First-principles data

Compound & Symmetry & System & Functional & Result \\
\hline
Ta₄Rh & I4/m & - & HSE06 hybrid DFT & DOS within ~0.2 eV of EF 0.522 states/eV per atom \\
1T-zirconium ditelluride & - & Re_Zr, 1 in every 9 substituted & optB86b-vdW & DOS within ~0.4 eV of EF 0.424 states/eV per atom; spin polarization P close to the Fermi level -5.19 %; largest local magnetic moment (spin contribution) 1.139 μ_B \\
calcium zirconate (CaZrO₃) & Cmcm & (010) surface plane, t_film = 15.5 Å & r2SCAN meta-GGA & IP 3.14 eV \\
ordered InP₀.₃₇₅As₀.₆₂₅ & R3m & - & r2SCAN meta-GGA & lattice parameter a 4.265 Å; unit-cell parameter c 83.60 Å \\